First-principles data

formula & symmetry & case & theory & remark & result \\
\hline
FePt2Zn & P4/mmm & (110) facet, 3.9 Å film & WC & - & density of states N(E) averaged over approximately EF ± 0.2 eV 0.785 states/eV per atom; maximum spin magnetic moment on a single atom 2.959 μB \\
ZrNi2Al5 & I4/mmm & (100) surface, 4.0 Å film & PBEsol & - & density of states N(E) averaged over approximately EF ± 0.2 eV 0.850 states/eV per atom \\
TaRuSi & P21/m & (010) facet, 7.4 Å film & r2SCAN & - & density of states N(E) averaged over approximately EF ± 0.2 eV 0.623 states/eV per atom \\
SrPt2In3 & Cmcm & (110) facet, 20.2 Å film & PBEsol & doubtful & density of states N(E) averaged over approximately EF ± 0.2 eV 0.394 states/eV per atom \\
Nb8V2Mo & C2/m & (110) facet, 8.7 Å film & HSE06 & - & density of states N(E) averaged over approximately EF ± 0.2 eV 0.888 states/eV per atom \\
LaRhGa & P4/nmm & (100) surface, 10.7 Å film & mBEEF & - & density of states N(E) averaged over approximately EF ± 0.2 eV 0.828 states/eV per atom \\
Ba3O & Cmme & (110) facet, 12.0 Å film & PBEsol & - & density of states N(E) averaged over approximately EF ± 0.2 eV 1.219 states/eV per atom \\
HfW2RuO8 & Cmm2 & (010) facet, 10.3 Å film & r2SCAN+rVV10 & - & density of states N(E) averaged over approximately EF ± 0.2 eV 0.368 states/eV per atom \\
Ir3Co & Imm2 & (100) facet, 8.1 Å film & PBEsol & - & density of states N(E) averaged over approximately EF ± 0.2 eV 1.568 states/eV per atom; spin polarization near the Fermi level -13.10 %; maximum spin magnetic moment on a single atom 1.651 μB \\
Hf3GaN & Cmcm & (110) facet, 9.5 Å film & HSE06 & - & density of states N(E) averaged over approximately EF ± 0.2 eV 0.519 states/eV per atom \\
Nb2MoZn & P4/mmm & (110) facet, 9.2 Å film & r2SCAN+SOC & - & density of states N(E) averaged over approximately EF ± 0.2 eV 0.765 states/eV per atom \\
GdAgSi & P-62m & - & PBEsol & - & density of states N(E) averaged over approximately EF ± 0.2 eV 0.183 states/eV per atom; spin polarization near the Fermi level -6.63 %; G_Hill 55.53 GPa; Young's modulus (Voigt–Reuss–Hill average) 139.7 GPa; C11 153.6 GPa; C12 56.34 GPa \\
La6AlSb2 & - & (10-10) film, about 7 Å thick (on the ordered crystal's own axes), with Lu for the outermost La & EV93 & doubtful & density of states N(E) averaged over approximately EF ± 0.2 eV 1.611 states/eV per atom \\
HfTi2C & Cmmm & (100) facet, 6.9 Å film & mBEEF & - & density of states N(E) averaged over approximately EF ± 0.2 eV 1.035 states/eV per atom \\
W5Mo7 & C2/m & (100) facet, 13.3 Å film & r2SCAN+SOC & doubtful & density of states N(E) averaged over approximately EF ± 0.2 eV 0.607 states/eV per atom \\
MgLaIrSi2 & I-4m2 & (100) facet, 8.2 Å film & vdW-DF2 & - & density of states N(E) averaged over approximately EF ± 0.2 eV 0.651 states/eV per atom \\
CaCuAl & - & slab model of the (100) surface, about 14 Å thick (on the ordered crystal's own axes) & HSE06 & - & density of states N(E) averaged over approximately EF ± 0.2 eV 0.339 states/eV per atom \\
Au2AgZn & R-3m & (11-20) facet, 8.6 Å film & r2SCAN+SOC & doubtful & density of states N(E) averaged over approximately EF ± 0.2 eV 0.263 states/eV per atom \\
BaCu2Al & R-3m & (10-10) facet, 12.3 Å film & HSE06 & doubtful & density of states N(E) averaged over approximately EF ± 0.2 eV 0.408 states/eV per atom \\
Ta2VFe & P4/mmm & - & r2SCAN & - & density of states N(E) averaged over approximately EF ± 0.2 eV 0.691 states/eV per atom; Fermi velocity averaged over the Fermi surface 4.440 10⁵ m/s; spin polarization near the Fermi level 16.39 %; maximum spin magnetic moment on a single atom 1.307 μB \\
CrPt3 & P63/mmc & (0001) facet, 11.2 Å film & r2SCAN+rVV10 & - & density of states N(E) averaged over approximately EF ± 0.2 eV 1.258 states/eV per atom; spin polarization near the Fermi level 45.09 %; maximum spin magnetic moment on a single atom 3.577 μB \\
Mg3LaY2Ir3 & Amm2 & (010) surface, 12.5 Å film & vdW-DF-C09 & - & density of states N(E) averaged over approximately EF ± 0.2 eV 0.468 states/eV per atom \\
ReB2-type tungsten diboride & P63/mmc & (10-10) facet, 10.1 Å film & LDA & - & density of states N(E) averaged over approximately EF ± 0.2 eV 0.232 states/eV per atom \\
AgCu & Cmmm & - & LDA & - & density of states N(E) averaged over approximately EF ± 0.2 eV 0.282 states/eV per atom \\
RhPdBi4 & P4/mmm & (101) facet, 7.7 Å film & r2SCAN+SOC & - & density of states N(E) averaged over approximately EF ± 0.2 eV 0.501 states/eV per atom \\
PtAuAg2 & Pmm2 & - & HSE06 & - & density of states N(E) averaged over approximately EF ± 0.2 eV 0.272 states/eV per atom; Fermi velocity averaged over the Fermi surface 10.24 10⁵ m/s \\
CoAg3Cu2 & C2/m & (110) surface, 10.3 Å film & PBEsol & - & density of states N(E) averaged over approximately EF ± 0.2 eV 0.763 states/eV per atom; spin polarization near the Fermi level -57.69 %; maximum spin magnetic moment on a single atom 1.719 μB \\
Ti7Rh & Immm & (100) facet, 4.6 Å film & PBEsol & - & density of states N(E) averaged over approximately EF ± 0.2 eV 1.842 states/eV per atom \\
ZrAg4 & Immm & - & vdW-DF-cx & - & density of states N(E) averaged over approximately EF ± 0.2 eV 0.456 states/eV per atom \\
TaCo4Ga3 & I4/mmm & (100) surface, 10.2 Å film & HSE06 & - & density of states N(E) averaged over approximately EF ± 0.2 eV 0.276 states/eV per atom; spin polarization near the Fermi level -3.82 %; maximum spin magnetic moment on a single atom 1.700 μB \\
SrPt2Ge & P63/mmc & (10-10) facet, 11.3 Å film & r2SCAN+SOC & - & density of states N(E) averaged over approximately EF ± 0.2 eV 0.434 states/eV per atom \\
ZrAgAl & P-62m & (10-10) facet, 17.6 Å film & HSE06 & - & density of states N(E) averaged over approximately EF ± 0.2 eV 0.530 states/eV per atom \\